First-principles data

PET-OMat-S (machine-learned potential) predicts that a two-dimensional (2D) nanosheet of CrPSe$_{4}$ (in-plane ε$_{xx}$ = ε$_{yy}$ = +1.2%) has an energy relative to the unstrained cell of 1.859 meV/atom and a mean in-plane stress, positive in tension of 0.650 N/m.

GFN1-xTB (tight binding) predicts that willemite-II silicon nitride (-1.5% biaxial (001) strain at constant perpendicular cell length) has an energy relative to the unstrained cell of 7.210 meV/atom and a mean in-plane stress, positive in tension of -7.611 GPa.

DFT-PBEsol predicts that NbAs (niobium arsenide) in I4$_{1}$md, #109 (+2% biaxial (001) strain at constant perpendicular cell length) has an energy relative to the unstrained cell of 17.85 meV/atom and a mean in-plane stress, positive in tension of 8.179 GPa.

DFT-PBEsol gives TiBiFe2O6 in R3 (+3% biaxial strain in the (0001) plane, other dimensions held) (remark: doubtful) an energy relative to the unstrained cell of 22.75 meV/atom.

MACE-MPA-0 (machine-learned potential) predicts that ordered Sc$_{0.5}$In$_{0.25}$Al$_{0.25}$N in P2/m, #10 (+0.75% uniaxial deformation along [001]) has an energy relative to the unstrained cell of 0.638 meV/atom and a uniaxial stress, positive in tension of 2.456 GPa.

DFT-PBEsol predicts that stannite CdCu$_{2}$SiTe$_{4}$ in I-42m, #121 (+0.8% uniaxial deformation along [110]) has an energy relative to the unstrained cell of 0.248 meV/atom.

DFT-PBEsol gives Al$_{2}$FeLa$_{3}$O$_{9}$ in Cmmm, #65 (biaxially strained by +3% in the (001) plane) (remark: doubtful) an energy relative to the unstrained cell of 21.05 meV/atom.

PET-OMat-S+D3(BJ) (machine-learned potential) predicts that Ba2SrTi3O9 in P4mm (+0.8% biaxial strain in the (001) plane) has an energy relative to the unstrained cell of 1.436 meV/atom and a mean in-plane stress, positive in tension of 2.268 GPa.